Computed values

a near-interface O vacancy with 2 N substituting for 2 adjacent O in model 2 of a-SiO2 on a-InGaZnO4 (6.6 Å into the a-InGaZnO4 from interface 1) was studied in HISS (remark: one site in one model; a nearby site is lower; a lower state of another sort isn't counted; a lower structure may be missing; involves a charge at which two N have bonded as N2 or its anion; includes a wider rearrangement of the stack; an unsure charge correction; not checked against measurements), where its reaction energy of passivation referenced to N2 and O2 molecules (exothermic < 0), Fermi level at amorphous InGaZnO4 mid-gap equals -0.28 eV.